Computed values

Crystal  Case  Theory  Remark  Result
Σ77 (645)[11-2] symmetric tilt grain boundary in fcc Ir  -  PBEsol with spin–orbit coupling + Landauer transport  the same calculation in r2SCAN missed its lab check  area-normalized resistance 0.523 fΩ m²; mean probability of electron backscattering at the interface 49.1 %; conductance per area from the Landauer formula 0.9376 ×10¹⁵ S/m²
Σ3 [1-10] (77-5)/(-1 -1 11) asymmetric tilt boundary in fcc rhodium  -  PBEsol + Landauer transport  the same calculation in r2SCAN missed its lab check  area-normalized resistance 0.352 fΩ m²; average reflection probability R for electrons incident from the (77-5) grain 42.8 %; average reflection probability R for electrons incident from the (-1 -1 11) grain 46.4 %; conductance per area from the Landauer formula 1.267 ×10¹⁵ S/m²
aluminum-rich antiphase boundary in CsCl-type RuAl lying on (1 0 0) with a phase shift of 1/2[1 -1 1]  -  PBEsol + Landauer transport  the same calculation in r2SCAN missed its lab check on pure metals' clean boundaries  area-normalized resistance 1.94 fΩ m²; mean probability of electron backscattering at the interface 71.2 %; conductance per area from the Landauer formula 0.3675 ×10¹⁵ S/m²
the Σ13 (320)[001] symmetric tilt grain boundary in fcc Cu  -  LAK + Landauer transport  the same calculation in r2SCAN missed its lab check  area-normalized resistance 0.121 fΩ m²; mean probability of electron backscattering at the interface 12.3 %; conductance per area from the Landauer formula 1.019 ×10¹⁵ S/m²
the bcc Mo(001) / 6.7 O atoms per nm² / bcc Mo(001) junction  listed from the bottom up, close-packed rows parallel  PBEsol + Landauer transport  the same calculation in r2SCAN missed its lab check on sharp joins of pure metals; an idealized interface  area-normalized resistance 0.483 fΩ m²; mean probability of electron backscattering at the interface 38.1 %; conductance per area from the Landauer formula 0.7887 ×10¹⁵ S/m²
Σ5 (310)[001] symmetric tilt grain boundary in bcc W  -  LAK + Landauer transport  the same calculation in r2SCAN missed its lab check  area-normalized resistance 1.29 fΩ m²; mean probability of electron backscattering at the interface 49.7 %; conductance per area from the Landauer formula 0.3859 ×10¹⁵ S/m²
aluminum on the nickel sublattice at the asymmetric Σ75 boundary between (3 -4 0) and (2 -11 10) grains of CsCl-type NiAl misoriented by 52.2°  lowest arrangement found, 3.25 antisite atoms per nm²  PBEsol + Landauer transport  the same calculation in r2SCAN missed its lab check on pure metals' clean boundaries; may not be converged  area-normalized resistance 0.738 fΩ m²; average reflection probability R for electrons incident from the (3 -4 0) grain 43.1 %; average reflection probability R for electrons incident from the (2 -11 10) grain 43.5 %; conductance per area from the Landauer formula 0.5864 ×10¹⁵ S/m²